Calculated properties

| compound | system | functional | remark | binding energy (positive if bound) relative to interstitial H 4.1 Å into the amorphous SiO2 (Fermi level at the VBM of 4H-SiC) [eV] | binding energy (positive if bound) relative to interstitial H 4.1 Å into the amorphous SiO2 (Fermi level at mid-gap of 4H-SiC) [eV] | binding energy (positive if bound) relative to interstitial H 4.1 Å into the amorphous SiO2 (Fermi level at the CBM of 4H-SiC) [eV] |
|---|---|---|---|---|---|---|
| an O vacancy with added H near the interface of SiO2 on the polar faces of 4H-SiC | 2.6 Å into the amorphous SiO2 from interface 1, the Si face, (0001), of 4H-SiC against SiO2 | DFT-r2SCAN | one site in one model; the passivant doesn't stay bonded at the defect; not checked against measurements | 0.50 | 1.41 | 1.77 |